First-principles data

With r²SCAN, we obtain for MoNa$_{8}$K$_{7}$C$_{16}$ (Pm, monoclinic) a largest atomic magnetic moment of 2.18 μ_B and a magnetisation μ$_{0M}$ of 0.09 T.
With r²SCAN, we obtain for ThNd$_{6}$Se$_{8}$ (Fm$\bar{3}$m, cubic) a cell volume per atom of 28.1 Å3/atom.
Calculations on Ti$_{2}$ON (10$\bar{1}$2) (P$\bar{6}$2m, hexagonal) with the study of adsorption in HSE06 (starting from r2SCAN's structures) yield a hydrogen adsorption energy calculated with the HSE06 hybrid functional of -0.83 eV.
Calculations on Pb$_{2}$TeO$_{6}$ (P312, trigonal) with r²SCAN yield a ΔH$_{f}$ of -1.13 eV per atom.
With r²SCAN, we obtain for HgTa$_{4}$C$_{2}$PS$_{2}$ (0001) (P$\bar{6}$m2, hexagonal) (slab: large) a r²SCAN adsorption energy of O of 2.11 eV.
With r²SCAN, we obtain for CaN$_{7}$ (R$\bar{3}$m, rhombohedral) (remark: with most of the surface rearranged) an elongation ratio of the Wulff shape of 1, a Wulff shape flatness of 1, a Wulff-averaged surface energy of 0.17 J m⁻², an E$_{f}$ of a 5 nm nanoparticle of -0.142 eV per atom and a particle sphericity from the Wulff construction of 0.92.
Calculations on CuSi2N3 (Cmc21) with TASK yield a calculated TASK lowest direct band gap minus fundamental band gap of 0.18 eV.
With r²SCAN, we obtain for Zr2TaInC2 (P63/mmc) a cell volume per atom of 15.7 Å3/atom.